{"compound": "BaCuLaTe3", "space_group": "Pnma", "method": "r2SCAN+rVV10", "hydrogenic donor binding energy [meV]": 48.1, "aB* of a hydrogen-like donor [Å]": 10.5, "total (electronic + ionic) dielectric constant ε0 for screening of a point charge": 14.4}
{"compound": "Ag2S3", "space_group": "Fdd2", "method": "r²SCAN", "hydrogenic donor binding energy [meV]": 142.3, "aB* of a hydrogen-like donor [Å]": 6.0, "total (electronic + ionic) dielectric constant ε0 for screening of a point charge": 8.6}
{"compound": "chalcopyrite As2GeMg", "method": "r2SCAN+rVV10", "hydrogenic donor binding energy [meV]": 10.6, "aB* of a hydrogen-like donor [Å]": 56.7, "total (electronic + ionic) dielectric constant ε0 for screening of a point charge": 12.0}
{"compound": "GeTe4Zn2", "space_group": "I-42m", "method": "r2SCAN+rVV10", "hydrogenic donor binding energy [meV]": 46.0, "aB* of a hydrogen-like donor [Å]": 13.4, "total (electronic + ionic) dielectric constant ε0 for screening of a point charge": 11.7}
{"compound": "CuInMgTe3", "space_group": "Cm", "method": "r2SCAN+rVV10", "hydrogenic donor binding energy [meV]": 14.5, "aB* of a hydrogen-like donor [Å]": 46.3, "total (electronic + ionic) dielectric constant ε0 for screening of a point charge": 10.7}
{"compound": "Ge7N10Sr", "space_group": "Pc", "method": "r²SCAN", "hydrogenic donor binding energy [meV]": 25.6, "aB* of a hydrogen-like donor [Å]": 20.4, "total (electronic + ionic) dielectric constant ε0 for screening of a point charge": 14.1}
{"compound": "cubic As2Mg3", "space_group": "Ia-3", "method": "r2SCAN+rVV10", "hydrogenic donor binding energy [meV]": 35.5, "aB* of a hydrogen-like donor [Å]": 17.5, "total (electronic + ionic) dielectric constant ε0 for screening of a point charge": 11.5}
{"compound": "In4SnSe4", "space_group": "Pa-3", "method": "r2SCAN+rVV10", "hydrogenic donor binding energy [meV]": 11.3, "aB* of a hydrogen-like donor [Å]": 48.0, "total (electronic + ionic) dielectric constant ε0 for screening of a point charge": 13.2}
{"compound": "In2S3", "space_group": "I4_1/amd", "method": "r²SCAN", "hydrogenic donor binding energy [meV]": 18.0, "aB* of a hydrogen-like donor [Å]": 31.7, "total (electronic + ionic) dielectric constant ε0 for screening of a point charge": 12.6}
{"compound": "CaLi2Se4Si", "space_group": "I-42m", "method": "r2SCAN+rVV10", "hydrogenic donor binding energy [meV]": 49.7, "aB* of a hydrogen-like donor [Å]": 12.3, "total (electronic + ionic) dielectric constant ε0 for screening of a point charge": 11.9}
{"compound": "Ba2ZnTeO6", "space_group": "Fm-3m", "method": "GGA-PBEsol", "hydrogenic donor binding energy [meV]": 8.1, "aB* of a hydrogen-like donor [Å]": 44.3, "total (electronic + ionic) dielectric constant ε0 for screening of a point charge": 20.0}
{"compound": "Al7N8Y", "space_group": "Cm", "method": "r²SCAN", "hydrogenic donor binding energy [meV]": 52.8, "aB* of a hydrogen-like donor [Å]": 14.6, "total (electronic + ionic) dielectric constant ε0 for screening of a point charge": 9.3}